Simulation summary

## bare ruthenium (0001) substrate, band of the in-plane vibration of H bonded to three Ru (the higher in wavenumber of 2 such; one mode per cell) at the reacting site before the step NMe2* + H* → HNMe2 (earlier: HNMe2 dissociates at a bond to H), 1.0 nm² cell
r²SCAN+rVV10 results
remark: such values missed their lab check in r2SCAN+rVV10
harmonic vibrational wavenumber ν̃: 874 cm⁻¹
vibrational wavenumber in the harmonic approximation with hydrogen exchanged for deuterium: 618 cm⁻¹

## the transition state of the gas-phase ligand exchange Cu(iPr-amd) + SiH3N(CH3)2 → Cu(N(CH3)2) + SiH3N(C(CH3)(NCH(CH3)2))(CH(CH3)2), singlet path, step 1 of 2; iPr-amd: N,N'-diisopropylacetamidinate
ωB97X-D3(BJ) results
abs(ν_imag): 194 cm⁻¹
Cu–Si distance for the extra bond between the two reactants: 2.48 Å
Mayer bond order of the additional Cu–Si bond between the two reactants: 0.14
net Hirshfeld charge on the first reactant moiety: 0.12 e

## OH- and H-passivated Ge(100)-2×1 (one of each per dimer, OH lining one side of the row and H the other), Cl atom (in BCl2; bonded to B; one of 2 alike) of the adsorbed product of the step O-H* + BCl3 → O-BCl2* + HCl, coverage 0.78 per nm²
r²SCAN on r²SCAN+rVV10 geometries results
remark: the product may have lower forms
Bader charge on Cl in the ground state: -0.70 e
final-state Bader charge of Cl, including the core-hole charge: 0.06 e
adsorbate Bader electron gain in the core-hole state (overstates charge transfer): 0.17
full span of initial-state Cl 2p3/2 XPS shifts within the set of like atoms (highest − lowest): 0.12 eV

## aqueous cleavage of the Si-H bond of Si(AsH2)(SiH3)(OH)-H (a cluster model of silicon with arsenic) by water, 3 further explicit waters, in pure water, associative path
r²SCAN-D4/SMD//B3LYP-D4 results
remark: this method missed its lab check
Gibbs free energy barrier at 25 °C (largest rise from the reactants or any preceding minimum): 81.9 kJ/mol
log10(k_Eyring/s⁻¹) per bond at 25 °C in pure water: -1.6

## zinc-blende ZnSe [F-43m], Br_Se, in the growth that favours it most, with chemical potentials relative to the elements of -1.57 eV for Br and -1.7 eV for Se
r²SCAN with HSE06 band edges results
remark: not checked against measurements
defect formation energy of the +1 charge state for E_F at the valence band edge: -1.06 eV
formation energy ΔE_f with the Fermi level at the center of the bandgap: 0.15 eV

## the reaction RhO(EtCp)* → RhO* + (EtCp)* on Rh(111)
r²SCAN+rVV10//rev-vdW-DF2 results
remark: this method puts whole depositions too far uphill; the slab's lower magnetic state isn't used
reaction energy E_rxn, non-interacting separate adsorbates: 0.11 eV

## (010)-oriented α-MoO3 with 5.4 HF/nm² adsorbed on a previously adsorbate-free surface, 1.29 nm² cell
r²SCAN+rVV10 results
remark: a rebuilt layer, which a real surface needn't reach; from a provisional projection; the slab may be too thin
mean ICOHP for H-O pairs where the added H binds to 1 O: -8.86 eV
mean H-O bond order (ICOBI) for added H bonded to 1 O: 0.69

## 7 at.% F-doped silica glass (SiOF) modeled as Si36F8O68, reaction Si-O + HF → Si-F + H-O of one molecule with one Si-O bond, at one 1.62 Å bond picked as typical, with the attacked Si bonded to 4 O, and the leaving O to 2 Si at an angle of 142° to the bond
r²SCAN on r²SCAN+rVV10 geometries results
remark: barely checked against measurements; the glass is a bond-switching model; probably about 0.2 eV too low, to judge by coupled cluster on molecules
saddle-point energy (isolated molecule + pristine glass taken as zero): 1.07 eV
ΔE‡ relative to the molecule's lowest minimum beside the bond: 1.44 eV

## gas-phase reaction HfCpCl3 + SiH3OH → Hf(OSiH3)Cl3 + CpH, second reactant: a molecular model of a lone silanol, in its smallest model; surface modeled: silica
transition-state theory with Eckart tunneling on ωB97M-V//ωB97X-D3(BJ) results
remark: not checked against measurements
log10 of the high-pressure-limit rate constant (cm³ molecule⁻¹ s⁻¹) at 100 °C: -24.7
log10 of the high-pressure-limit rate constant (cm³ molecule⁻¹ s⁻¹) at 200 °C: -22.8
log10 of the high-pressure-limit rate constant (cm³ molecule⁻¹ s⁻¹) at 300 °C: -21.4
log10 of the high-pressure-limit rate constant (cm³ molecule⁻¹ s⁻¹) at 400 °C: -20.5

## aqueous half-reaction [CoCl4(H2O)2]⁻ + e⁻ ⇌ [CoCl4]²⁻ + 2 H2O
ωB97M-V/SMD//B3LYP-D4 with no outer waters and a literature proton hydration energy results
remark: this method missed its lab check; the method's mean absolute error on like measurements is 0.49 V; a closed shell was kept, though an open one is lower; a structure keeps a stray imaginary mode
standard reduction potential vs. SHE: 2.29 V

## InGaZnO4 (amorphous, quench rate = 3 K/ps), O atom (bonded to 2 Ga and 2 Zn; 2.72 Å from the defect) at an O vacancy holding one H (charge -1; as H on metal; the missing O was bonded to 2 In, 1 Ga and 1 Zn; nearest metals Zn at 1.7 Å, Ga at 1.7 Å, In at 2.0 Å, In at 2.3 Å and Zn at 3.2 Å)
DFT (r2SCAN) results
remark: such values missed their lab check; a learned potential made the glass; it may ionize in a larger cell; metals trap two of the electrons, and in HSE06 such forms are almost never as stable as charge +1
C_Q(¹⁷O): 3.45 MHz
electric field gradient asymmetry parameter: 0.77

## gold [Fm-3m], Co replacing Au at the coherent twin interface with (111) twin plane
RPBE on r²SCAN geometries results
remark: not checked against measurements; an electronic state is unsure
ΔE_seg (site adjacent to the fault plane, nearest position, negative = segregation favored): 0.050 eV
segregation energy at the lowest-energy site near the fault (negative = bound): 0.015 eV

## amorphous In2O3, O atom (bonded to 4 In; 2.70 Å from the defect) at interstitial H (charge +1; as a hydroxyl; nearest metals In at 2.7 Å, In at 2.7 Å, In at 2.8 Å, In at 3.1 Å and In at 3.3 Å)
DFT (r2SCAN) results
remark: such values missed their lab check; a learned potential made the glass; includes a lasting rearrangement of the glass
C_Q(¹⁷O): 2.04 MHz
electric field gradient asymmetry parameter: 0.81

## decomposition of surface-bound CF2O to surface-bound CF2 and oxygen adatom on Mo(110)
optB88-vdW//rev-vdW-DF2 results
remark: the same calculation in rev-vdW-DF2 missed its lab check
barrier height from the adsorbed reactant to the transition state: 0.11 eV
transition-state energy relative to the gas-phase reactant: -1.37 eV

## O-deficient site (V_O) with added F close to the a-Al2O3/a-InGaZn4O7 interface, 1.9 Å into the amorphous Al2O3 from interface 1
hybrid DFT (HSE06) results
remark: one site in one model; a lower structure may be missing; not checked against measurements
dissociation energy for release of a free F atom, E_F = E_VBM of a-InGaZn4O7: 2.50 eV
F binding energy with E_F at midgap of a-InGaZn4O7 (free-atom reference, positive = bound): 3.74 eV
E_b(F) at E_F = E_C of a-InGaZn4O7 (vs. free F atom, E_b > 0 means bound): 4.98 eV

## hexafluoroacetylacetone (enol) adsorbed on 4H-SiC(0001), with one H on each top Si atom, coverage 1.02 per nm², intact
HSE06-D3//r²SCAN+rVV10 results
remark: not checked against measurements
adsorption energy E_ads (negative = exothermic): -0.46 eV

## wurtzite AlN with Si on 12.5% of the cation sites and compensating vacancies on 4.17% of the cation sites, stress-free, one quasi-random Al40Si6N48 cell
DFT (r2SCAN) results
static dielectric constant in the c-plane, strain-clamped: 7.96
ε_∥(0) for E ∥ c at fixed strain: 9.48

## Ca-substituted wurtzite ZnO (25% cation-site substitution), (0001) film at +1% biaxial strain, one quasi-random Zn36Ca12O48 cell, single domain
DFT (r2SCAN) results
remark: the same calculation in r2SCAN+rVV10 missed its lab check
substrate-clamped piezoelectric constant d33,f in the out-of-plane direction: 14.13 pm/V

## tetragonal (P4mm) PbTiO3(001) sandwiched between short-circuited Pt(001) electrodes, 17 cation planes thick, ending in TiO2, fcc Pt strained to fit the film, abrupt single-domain model, with Hf in place of all the outermost cations at its top interface, polarized away from the top interface
r²SCAN+rVV10 results
remark: the same calculation in HSE06 missed its lab check
electron Schottky barrier height with polarization pointing away from the interface: 0.57 eV
E_C − E_F at the interface that the polarisation points towards: 0.53 eV
hole Schottky barrier height with polarization pointing away from the interface: 1.47 eV
hole barrier height for polarization directed toward the interface: 1.51 eV

## surface reaction NiO(Me-amd)(ads) → NiO(ads) + Me-amd(ads) on Ni(111), Me-amd: N,N'-dimethylacetamidinate
optB88-vdW//rev-vdW-DF2 results
remark: this method puts whole depositions too far uphill
reaction energy E_rxn, non-interacting separate adsorbates: 0.59 eV

## the gas-phase ion-pair formation e⁻ + Nb(SH) → Nb⁺ + SH⁻ + e⁻
r²SCAN-D4//ωB97X-D3(BJ) results
remark: not checked against measurements; an atom's spin-orbit lowering may be too small
thermodynamic threshold energy at 0 K: 8.42 eV

## gas-phase ion-pair formation e⁻ + Hf(tBu)(OMe)3 → Hf(OMe)3⁺ + tBu⁻ + e⁻
ωB97M-V//ωB97X-D3(BJ) results
remark: not checked against measurements
thermodynamic threshold energy at 0 K: 9.02 eV

## AlN in the flat-layer P6_3/mmc-type hexagonal structure (planarity imposed), with Be on 4.17% and Hf on 4.17% of cation sites, stress-free, one quasi-random Al44Be2Hf2N48 cell
HSE06 on r²SCAN+rVV10 geometries results
remark: this method missed its lab check
computed energy band gap (counting any defect levels): 4.30 eV

## amorphous indium gallium zinc oxide with an atomic ratio of In:Ga:Zn = 3:1:1, In atom (bonded to 5 O at 2.10 to 2.20 Å), defect-free, quenched sample 2
LAK on r²SCAN geometries results
remark: such values missed their lab check, which had only other elements; a learned potential made the glass
¹¹⁵In quadrupolar coupling constant C_Q: -213 MHz

## atomic H adsorbed on bare Si(100), with buckled dimers (p(2×2)), coverage 0.85 per nm²
RPBE-D3//r²SCAN+rVV10 results
remark: the same calculation in r2SCAN+rVV10 missed its lab check
adsorption energy E_ads (negative = exothermic): -2.98 eV
adsorption energy with respect to 1/2 H2(g): -0.69 eV

## transition state 1 in the aqueous-phase In–N scission of the InN model cluster InCl2(H2O)-NH2 by HBr, 3 further explicit waters, etchant at 1 mol/L, its parts already together, a path on which the metal first binds the new group; at this point: In-Br forms
ωB97M-V/SMD//B3LYP-D4 results
remark: the vibrations don't confirm a saddle
Wiberg bond index of the In–N bond to the leaving group: 0.38
IAO charge on the central In atom: 1.30 e
partial charge on the leaving nitrogen from intrinsic atomic orbital analysis: -0.81 e
Wiberg bond index (WBI) for the incipient In–Br bond: 0.11

## C in place of one Si atom 0.6 Å below the Ni-terminated δ-Ni2Si(100) surface, axes b < a < c
r²SCAN+rVV10 on rescaled rev-vdW-DF2 geometries results
remark: the same calculation in rev-vdW-DF2 missed its lab check on pure metals; the clean slab may be magnetic
reaction energy for C substitution on the Si site, consuming CH4(g) and producing 2 H2(g) and Si(s): 3.78 eV

## amorphous Al2O3 with 7.2 OH per nm², reaction [C8H17S]* + Mo(CO)6 → [C8H17S]Mo(CO)5* + CO at a full inhibitor layer of 1-octanethiol (bound by OctSH + OH* → C8H17S* + H2O; 4.5 per nm²), 1.11 nm² cell
ωB97M-V//r²SCAN+rVV10 results
remark: not checked against measurements; a higher saddle may lie on the way; an unconfirmed saddle; one patch of a glass that a learned potential made; the slab has a lower form
saddle-point energy relative to the isolated reactants: 1.97 eV
activation barrier relative to the adsorbed state: 2.49 eV

## wurtzite zinc monoxide [P6_3mc], Mo_Zn, in its lowest form at each charge
hybrid DFT (HSE06) results
remark: not checked against measurements
ΔE_f (q = +3, E_F = E_VBM) at a hydrostatic volume change ΔV/V_0 = -1.5%: 239 meV
ΔE_f (q = +3, E_F = E_VBM) at a hydrostatic volume change ΔV/V_0 = +1.5%: -239 meV
change in defect formation energy at -2% biaxial strain in the (001) plane for charge state +3, with the Fermi level at the VBM: 495 meV
change in defect formation energy at +2% biaxial strain in the (001) plane for charge state +3, with the Fermi level at the VBM: -545 meV
ΔE_form (-1% strain, uniaxial stress ∥ [100], q = +3, E_F at VBM, most stable orientation): 120 meV
ΔE_form (+1% strain, uniaxial stress ∥ [100], q = +3, E_F at VBM, most stable orientation): -28 meV

## an isolated pair of neutral Ti and Hg atoms, lowest electronic state found, head-on collision, by centre-of-mass energy
scalar-relativistic LDA results
remark: not checked against measurements
closest-approach distance at 1000 eV: 0.644 Å
closest-approach distance at 3000 eV: 0.4587 Å

## CaNi2Si2 [I4/mmm]
r²SCAN with spin–orbit coupling results
remark: not checked against measurements
areal ballistic conductance for transport normal to the (001) plane: 0.638 ×10¹⁵ S/m²
areal ballistic conductance for transport normal to the (100) plane: 0.824 ×10¹⁵ S/m²
areal ballistic conductance for transport normal to the (110) plane: 0.792 ×10¹⁵ S/m²
areal ballistic conductance for transport normal to the (101) plane: 0.823 ×10¹⁵ S/m²
areal ballistic conductance for transport normal to the (111) plane: 0.804 ×10¹⁵ S/m²
mean ballistic G/A, averaged over all planes: 0.788 ×10¹⁵ S/m²

## polar orthorhombic (Pca21) ZrO2 with Nd on 6.25% of the cation sites and compensating vacancies on 1.56% of the O sites, stress-free, one quasi-random Zr30Nd2O63 cell
HSE06 on r²SCAN+rVV10 geometries results
remark: not checked against measurements; 4f levels left out
computed energy band gap (counting any defect levels): 4.82 eV